Simulation summary

* α-In₂Se₃-like In₂S₃ homobilayer in AbBcA BaCcB registry (bottom layer tetrahedral side down, top layer tetrahedral side up), at 2 GPa vertical pressure, sites listed from the bottom up, capitals for anions: optB86b-vdW (remark: not checked against measurements; a layer's own planes slip at some shifts, so it may keep its form only by symmetry) interlayer spacing d (between the facing atomic planes) 2.625 Å, dipole potential step (upper vacuum relative to lower vacuum) 18.7 mV, rigid-layer shear (C) mode frequency 21.8 1/cm, rigid-layer compressional mode frequency 37.0 1/cm, mean on-site electrostatic potential of the top layer with respect to that of the bottom layer 18.1 mV